Simulation summary

Task: estimate the HSE06 result for NbPt (Pmma, #51) (-0.8% [001] uniaxial strain).
Answer: density of states within about 0.2 eV of the Fermi level 0.604 states/eV per atom, mean Fermi velocity 5.090 10⁵ m/s, energy relative to the unstrained cell 1.043 meV/atom and uniaxial stress, positive in tension -2.798 GPa

Task: estimate the BEEF-vdW result for W<sub>4</sub>AlC<sub>2</sub>As (P-6m2, #187).
Answer: density of states within about 0.2 eV of the Fermi level 0.625 states/eV per atom

Q: What does r2SCAN+rVV10 give for MnAu<sub>5</sub> (Cmmm, #65)?
A: The density of states within about 0.2 eV of the Fermi level is 0.334 states/eV per atom, the spin polarisation near the Fermi level is -18.44 % and the largest spin moment on one atom is 4.425 μB.

Q: What does HSE06 give for MgAgSn (P63/mmc) (remark: doubtful: it relaxed to a cell whose proportions differ from the given one's by over 8%)?
A: The density of states within about 0.2 eV of the Fermi level is 0.221 states/eV per atom.